Computed values

| crystal | space group | system | measured | method | remark | computed band gap E_g [eV] |
|---|---|---|---|---|---|---|
| Al2S2Se | I41md | - | - | DFT-HSE06 | - | 3.8 |
| copper silicide (Cu5Si) | C2/m | - | - | DFT-r2SCAN | - | 0.0 |
| yttrium antimonide (Y2Sb) | P4/nmm | - | - | SCAN | - | 0.0 |
| Mn-Fe-Co-Pt compound Mn2Fe3Co2Pt | C2/m | +3.6% [001] uniaxial strain | - | DFT (LDA) | - | 0.0 |
| uranium iron boride (UFe3B2) | P6/mmm | ε_biax = +4.5% in the (0001) plane | - | DFT-r2SCAN | - | 0.0 |
| Cu2NaS4Sb | I-42m | cell parameters taken from AgCu2SbS4 | - | DFT-PBEsol | - | 0.2 |
| scandium vanadium oxide (Sc2V2O7) | C2/m | (110)-layered antiferromagnetic order | - | DFT-r2SCAN | - | 0.4 |
| Ru-Rh-Ni compound Ru7Rh2Ni | P3m1 | ε_biax = -1.5% in the (0001) plane | - | DFT-PBEsol | - | 0.0 |
| indium yttrium oxide (InYO2) | Pmmm | - | - | DFT-HSE06 | - | 0.0 |
| gadolinium manganese silicide (GdMnSi) | P4/nmm | +1% biaxial strain in (100), no Poisson relaxation | - | PBEsol+DMFT | 4f levels left out | 0.0 |
| O3Sb2 | C2/m | - | O3Sb2 (phase not stated): band gap = 4.2 eV | HSE06+D3 | - | 2.1 |
| V4InAlC2 | P-6m2 | at 3 GPa | - | DFT-r2SCAN | - | 0.0 |